DFT results

Task: estimate the r²SCAN molecular dynamics result for the recoil ejection of GeH from the surface of H/Si0.5Ge0.5(100)-(2×1) at a coverage of 1 H per dimer atom (kick along the outward normal to the group GeH as a whole, which has 1 Ge-Ge and 2 Ge-Si bonds to the surface and whose Ge lies 1.46 Å below the highest atom, 1.22 nm² cell at 0 K) (remark: not checked against measurements).
Answer: est. post-escape outward K.E. of GeH (recoil energy 9.53 eV) 0.51 eV